ωB97M-V/SMD//B3LYP-D4 predicts that Al–N bond cleavage in AlCl2(H2O)-NH2 (a cluster model of AlN) by HF in aqueous solution (3 further explicit waters, etchant at 1 mol/L, a path on which the metal first binds the new group) (remark: this method missed its lab check; the metal has fewer neighbors than in many solids, so may react far more easily than its film; the metal may hold too few waters; ωB97M-V's barriers on metals are below measured ones) has a Gibbs energy barrier at 25 °C (largest rise from the reactants or any minimum reached first) of 57.4 kJ/mol and a log10 of the Eyring rate per bond in s⁻¹ (25 °C, 1 mol/L of etchant) of 2.7.